Computed values

| crystal | space group | case | theory | computed band gap Eg [eV] | experiment |
|---|---|---|---|---|---|
| Li2Ba2Se3 (lithium barium selenide) | Pbam | no spin | r²SCAN | 2.32 | - |
| Sc2Sn2O5 (scandium tin oxide) | P-1 | - | r2SCAN+rVV10 | 0.82 | - |
| Bi2O3 (bismuth oxide) | I-43d | - | DD-RSH-CAM with spin-orbit coupling | 4.84 | Bi2O3 (α, monoclinic, P21/c): band gap 2.8 eV |
| TiFeIr2 | Fm-3m | - | r²SCAN | 0.00 | - |